Computed values

Q: What does MACE-MPA-0 (machine-learned potential) give for a neutral Si monovacancy (V_Si) in Ti₃Co₃GeSi₂ (space group #157) (27-atom supercell, referenced to the pure elements)?
A: The defect formation energy is 3.6 eV.

Task: estimate the SevenNet-0 (machine-learned potential) result for a neutral Zr vacancy in HfZrO4 (space group Pc) (24-atom cell, from the pure elements).
Answer: defect formation energy 15.2 eV